Crystal; Space group; System; Method; Remark; Electron affinity [eV]
KCaBrI2; P21/m; (010) surface, 4.6 Å film; DFT (r2SCAN); -; 2.2
mercuric bromide (HgBr2); P-3m1; 2D sheet, N = 4 layers; rev-vdW-DF2; -; 5.5
CuHgInTe3; Cm; (010) surface, 4.4 Å film; DFT (r2SCAN); -; 3.6
Be1 Br4 Cu2; I-42m; (100) slab, 5.6 Å thick film; DFT (r2SCAN); -; 2.9
Pb2CdTe3; P-3m1; (11-20) surface, 11.1 Å film; N12-SX; -; 3.6
Mg1 S2; R-3m; (11-20) slab, 9.8 Å thick film; DFT (LDA); -; 4.2
F6 Mo1 Zn1; C2/m; 2D sheet, N = 2 layers; r2SCAN+rVV10; -; 6.0
In1 Li1 Mg1 O3; Imm2; (010) slab, 10.7 Å thick film; PBEsol+D3(BJ); -; 3.1
Cs4 O4 Ru1; I4/m; (100) slab, 4.3 Å thick film; DFT (r2SCAN); not the ground state; 1.0
As1 Cu1 Sr1; P63/mmc; (11-20) slab, 6.3 Å thick film; WC; -; 3.2
KBiTe2; R-3m; (11-20) surface, 4.5 Å film; DFT (r2SCAN); -; 2.8
Hf3 S2 Se6 Ti1; C2/m; 2D sheet, 1-layer; rVV10; -; 5.4
Cd2 Se3 Zn1; Cmc21; (110) slab, 8.2 Å thick film; PBEsol+D3; -; 4.2
Cu1 Rb2 S4 V1; Fddd; (010) slab, 13.2 Å thick film; DFT (r2SCAN); -; 3.5
Hf1 S2 Se4 Sn2; C2/m; 2D sheet, 1-layer; DFT (LDA); -; 5.8
yttrium fluoride (YF3); P-3c1; (0001) slab, 3.5 Å thick film; DFT (PBEsol); -; 2.1
Ba1 Sb1 Tl1; P63mc; (10-10) slab, 12.6 Å thick film; WC; -; 2.4
Cd3 S3 Te2 Zn2; I-4m2; (100) slab, 8.4 Å thick film; N12; -; 3.8
Cl1 F2 Ge1 Rb1; P21/m; (010) slab, 9.0 Å thick film; DFT (r2SCAN); -; 2.0
N2 Ta1 W1; P3m1; (11-20) slab, 7.5 Å thick film; hybrid DFT (HSE06); -; 3.6
germanium diarsenide (GeAs2); -; 2D sheet; DFT (r2SCAN); -; 3.9
BaMg2As2; I4/mmm; (100) surface, 8.6 Å film; DFT (r2SCAN); -; 3.3
Cl1 Cu1 In2 Se3; Cm; (010) slab, 8.2 Å thick film; DFT (LDA); -; 4.6
Cr1 In1 S3; -; neutral Cr on the In site in a sheet, 20 atoms per supercell; hybrid DFT (HSE06); doubtful; 4.8